At the transition-state theory on RPBE with r2SCAN+rVV10's prefactor level, an isolated W adatom on Ru(0001) with 0.25 ML of W substituted into the surface layer (remark: not checked against measurements; the added element's arrangement is assumed) shows a hopping rate per path in the easiest direction at 25 °C of 6.5e-05 s⁻¹, a hopping rate per path in the easiest direction at 100 °C of 0.14 s⁻¹, a hopping rate per path in the easiest direction at 250 °C of 900 s⁻¹ and a hopping rate per path in the easiest direction at 400 °C of 120000 s⁻¹.